When intermetallic SrRh₆Sn₆ (Immm) is calculated with DFT-r2SCAN, the calculated bandgap is 0.00 eV.
When titanium vanadium iodide (TiVI₆) (P3̄1m) is calculated with DFT-HSE06, the calculated bandgap is 1.34 eV.
When Co2PaOsO8 (Cmmm) is calculated with r²SCAN+U, the calculated bandgap is 0.23 eV.
When calcium nickel titanium oxide (CaNiTi₂O₆) (C2/c) is calculated with DFT-HSE06, the calculated bandgap is 4.32 eV.
We ran DFT-r2SCAN on intermetallic PrCuAl₃ (I4mm) (remark: 4f levels left out) and found that its calculated bandgap is 0.00 eV.
We ran DFT-HSE06 on Sr3GaIrO7 (Cm) and found that its calculated bandgap is 0.00 eV.
When intermetallic ZrPt₂Zn (Pmmn) is calculated with DFT-r2SCAN, the calculated bandgap is 0.00 eV.
We ran GW (G0W0@r²SCAN) on barium aluminum hydride (BaAlH₅) (Pna2₁) and found that its calculated bandgap is 4.72 eV.
When cobalt gallium chromium oxide (CoGaCrO₄) (P4₁22) is calculated with DFT-HSE06, the calculated bandgap is 4.12 eV.
We ran r²SCAN+rVV10 on SrTlPSe₄ (P2₁/m) and found that its calculated bandgap is 1.62 eV.
When copper magnesium oxide (CuMgO₂) (Cmmm) is calculated with DFT-HSE06, the calculated bandgap is 0.00 eV.
When Hf5Se4 (I4/m) is calculated with DFT-HSE06, the calculated bandgap is 0.00 eV.
We ran DFT-HSE06 on MgSiF₆·6H₂O (P2₁/c) and found that its calculated bandgap is 7.95 eV.
We ran DFT-HSE06 on rubidium thallium plutonium fluoride (RbTlPuF₆) (P3̄1c) and found that its calculated bandgap is 3.87 eV.
We ran DFT-r2SCAN on Y2AgZn7 (P-4m2) and found that its calculated bandgap is 0.00 eV.
When intermetallic Ca₂Rh₂ZnSn₃ (Cm) is calculated with DFT-HSE06, the calculated bandgap is 0.00 eV.
We ran r²SCAN+rVV10 on rubidium potassium bromide (RbK₂Br₃) (P3̄m1) and found that its calculated bandgap is 4.96 eV.
When barium protactinium bromide (BaPaBr₆) (C2/m) is calculated with DFT-HSE06, the calculated bandgap is 3.22 eV.
We ran DFT-r2SCAN on intermetallic ScZrZn₄ (Immm) and found that its calculated bandgap is 0.00 eV.
When C₆H₆O₅S (P2₁/c) is calculated with DFT-HSE06, the calculated bandgap is 3.88 eV.
We ran r²SCAN+rVV10 on Ba2GaGeAs (Pmmn) and found that its calculated bandgap is 0.00 eV.
We ran DFT-HSE06 on thallium copper neptunium telluride (TlCuNpTe₃) (Cmcm) and found that its calculated bandgap is 1.07 eV.
When lithium calcium plutonium fluoride (Li₂CaPuF₈) (I4̄) is calculated with DFT-HSE06, the calculated bandgap is 4.13 eV.
When rubidium magnesium oxide (Rb₂Mg₂O₃) (P2₁/c) is calculated with DFT-HSE06, the calculated bandgap is 4.52 eV.
We ran DFT-r2SCAN on lithium strontium copper nitride (Li₇Sr₂CuN₄) (Imm2) and found that its calculated bandgap is 0.61 eV.
We ran DFT-HSE06 on zinc manganese chromium selenide (Zn₃MnCr₈Se₁₆) (R3m) and found that its calculated bandgap is 1.26 eV.
We ran DFT-HSE06 on barium cobalt sulfide (BaCoS₂) (P2₁/m) and found that its calculated bandgap is 2.13 eV.
We ran DFT-r2SCAN on barium cadmium technetium oxide (Ba₃CdTc₂O₉) (P3̄m1) and found that its calculated bandgap is 0.17 eV.
We ran DFT-r2SCAN on Zr6O (P-31c) and found that its calculated bandgap is 0.00 eV.
We ran r²SCAN+rVV10 on Sn₂CdO₂Br₂ (C2/m) and found that its calculated bandgap is 2.29 eV.
We ran r²SCAN+rVV10 on yttrium phosphide (Y₇P₃) (P6₃mc) and found that its calculated bandgap is 0.00 eV.
We ran DFT-r2SCAN on intermetallic VRh₆Pt₅ (Cmmm) and found that its calculated bandgap is 0.00 eV.